DFT results

* ZrSn₂S₂Se₄ in P3m1, under uniaxial strain of -2.4% in the [0001] direction: DFT (LDA) calculated VBM–CBM gap 0.19 eV